DFT results

HSE06 on r2SCAN geometries predicts that a Ga atom (bonded to 4 O; 3.94 Å from the defect) at interstitial H (charge -1; as H on metal; nearest metals Ga at 1.5 Å, Ga at 2.5 Å, Zn at 2.8 Å, Ga at 3.3 Å and Ga at 3.4 Å) in low-density amorphous InGaZnO$_4$ (5.53 g/cm³) (remark: such values missed their lab check; a learned potential made the glass; usually not the lowest form at this charge; includes a lasting rearrangement of the glass) has a ⁷¹Ga quadrupole coupling constant (C_Q) of -20.8 MHz.